Calculated properties

At the r²SCAN+rVV10 with HSE06 band edges level, TmTl(100) (Pm-3m)/BaZrO<sub>3</sub>(100) (Pm-3m) (remark: this method failed a lab check: a barrier's change between two metals on one substrate; 4f levels left out) shows an E<sub>c</sub> − E<sub>F</sub> at the interface of 0.350 eV and an E<sub>F</sub> − E<sub>v</sub> at the interface of 4.33 eV. At the r²SCAN+rVV10 with HSE06 band edges level, Bi(0001) (R-3m)/InF<sub>3</sub>(01-12) (R-3c) (remark: this method failed a lab check: a barrier's change between two metals on one substrate) shows an E<sub>c</sub> − E<sub>F</sub> at the interface of 0.416 eV and an E<sub>F</sub> − E<sub>v</sub> at the interface of 6.02 eV. According to r²SCAN with HSE06 band edges, a film of MoN on CdSe(000-1) (remark: this method failed a lab check: a barrier's change between two contacts on one III–V crystal; this method failed a lab check: a barrier's change between two nitrides or other such compounds on Si or Ge) has an E<sub>c</sub> − E<sub>F</sub> at the interface of -0.412 eV and an E<sub>F</sub> − E<sub>v</sub> at the interface of 1.83 eV. According to r²SCAN+rVV10 with HSE06 band edges, P63/mmc Zr(10-11) on Pnma CaZrO3(001) (remark: this method failed a lab check: a barrier's change between two metals on one substrate) has an E<sub>c</sub> − E<sub>F</sub> at the interface of 0.815 eV and an E<sub>F</sub> − E<sub>v</sub> at the interface of 4.82 eV. According to r²SCAN+rVV10 with HSE06 band edges, BaSnF6(01-12) with a Ti3AlN(110) overlayer (remark: this method failed a lab check: a barrier's change between two metals on one substrate) has an E<sub>c</sub> − E<sub>F</sub> at the interface of 0.646 eV and an E<sub>F</sub> − E<sub>v</sub> at the interface of 7.10 eV. At the r²SCAN+rVV10 with HSE06 band edges level, Cu(111) (Fm-3m)/Al<sub>2</sub>O<sub>3</sub>(01-12) (R-3c), fit 3 (remark: this method failed a lab check: a barrier's change between two metals on one substrate) shows an E<sub>c</sub> − E<sub>F</sub> at the interface of 3.99 eV and an E<sub>F</sub> − E<sub>v</sub> at the interface of 4.21 eV. As measured, Cu on Al2O3 (amorphous) has a Schottky barrier for electrons of 3.6 eV (ALD film on (100) Si, not crystallized, internal photoemission). According to r²SCAN+rVV10 with HSE06 band edges, P4/mmm NbIr(101) on Fm-3m MgO(100) (remark: this method failed a lab check: a barrier's change between two metals on one substrate) has an E<sub>c</sub> − E<sub>F</sub> at the interface of 2.66 eV and an E<sub>F</sub> − E<sub>v</sub> at the interface of 4.03 eV. At the r²SCAN with HSE06 band edges level, Ti5Si3 on CdSe(000-1) (remark: this method failed a lab check: a barrier's change between two contacts on one III–V crystal; this method failed a lab check: a barrier's change between two nitrides or other such compounds on Si or Ge) shows an E<sub>c</sub> − E<sub>F</sub> at the interface of 0.585 eV and an E<sub>F</sub> − E<sub>v</sub> at the interface of 0.830 eV. At the r²SCAN+rVV10 with HSE06 band edges level, Pm-3n W(100) on P42/mnm MgSb2O6(001) (remark: this method failed a lab check: a barrier's change between two metals on one substrate) shows an E<sub>c</sub> − E<sub>F</sub> at the interface of 0.203 eV and an E<sub>F</sub> − E<sub>v</sub> at the interface of 3.07 eV. At the r²SCAN+rVV10 with HSE06 band edges level, HfIr<sub>3</sub>(111) (Pm-3m)/4H SiC(11-20) (remark: this method failed a lab check: a barrier's change between two metals on one substrate) shows an E<sub>c</sub> − E<sub>F</sub> at the interface of 1.27 eV and an E<sub>F</sub> − E<sub>v</sub> at the interface of 1.87 eV. According to r²SCAN+rVV10 with HSE06 band edges, Ni<sub>2</sub>Si(001) (Pnma)/K<sub>3</sub>Sb(10-11) (P6<sub>3</sub>/mmc) (remark: this method failed a lab check: a barrier's change between two metals on one substrate) has an E<sub>c</sub> − E<sub>F</sub> at the interface of -0.313 eV and an E<sub>F</sub> − E<sub>v</sub> at the interface of 1.18 eV. According to r²SCAN+rVV10 with HSE06 band edges, Pbcn FeAl3Si2(001) on Pm-3m SrTiO3(100) (remark: this method failed a lab check: a barrier's change between two metals on one substrate) has an E<sub>c</sub> − E<sub>F</sub> at the interface of 0.160 eV and an E<sub>F</sub> − E<sub>v</sub> at the interface of 3.18 eV. According to r²SCAN+rVV10 with HSE06 band edges, P-6m2 WN(0001) on Fm-3m BaTe(100) (remark: this method failed a lab check: a barrier's change between two metals on one substrate) has an E<sub>c</sub> − E<sub>F</sub> at the interface of 0.0770 eV and an E<sub>F</sub> − E<sub>v</sub> at the interface of 1.97 eV. At the r²SCAN+rVV10 with HSE06 band edges level, Ni<sub>3</sub>C(10-14) (R-3c)/HfSiO<sub>4</sub>(101) (I4<sub>1</sub>/amd) (remark: this method failed a lab check: a barrier's change between two metals on one substrate) shows an E<sub>c</sub> − E<sub>F</sub> at the interface of 3.56 eV and an E<sub>F</sub> − E<sub>v</sub> at the interface of 3.73 eV. At the r²SCAN with HSE06 band edges level, ErAs on InAs(001) (remark: this method failed a lab check: a barrier's change between two contacts on one III–V crystal; this method failed a lab check: a barrier's change between two nitrides or other such compounds on Si or Ge; 4f levels left out) shows an E<sub>c</sub> − E<sub>F</sub> at the interface of -0.121 eV and an E<sub>F</sub> − E<sub>v</sub> at the interface of 0.370 eV. According to r²SCAN+rVV10 with HSE06 band edges, HfSiS(001) (P4/nmm)/Al<sub>2</sub>O<sub>3</sub>(0001) (R-3c), fit 2 (remark: this method failed a lab check: a barrier's change between two metals on one substrate) has an E<sub>c</sub> − E<sub>F</sub> at the interface of 5.65 eV and an E<sub>F</sub> − E<sub>v</sub> at the interface of 2.54 eV.